Calculated properties

At the r²SCAN on HSE06 geometries level, an interstitial H atom neighboring a F dopant on an O site in corundum (Al2O3) (charge -1, spin 1/2, about C1 symmetry, nucleus: Al with 5 O at 1.85 to 2.13 Å, with the most spin) (remark: this charge is never the stable one) shows a ²⁷Al quadrupolar coupling constant of -11.2 MHz and an integrated spin magnetization in the atom's Voronoi volume of 0.288 electrons. At the DFT-HSE06 level, a Ge dopant on a N site in AlN (charge +1, spin 1, about Cs symmetry, nucleus: Al with 3 N at 1.86 to 1.88 Å and 1 Ge at 2.28 Å, 2.28 Å from the atom with the most spin) (remark: the sign means little, as η is near 1) shows a ²⁷Al quadrupolar coupling constant of -4.77 MHz and an EFG asymmetry parameter η of 0.92.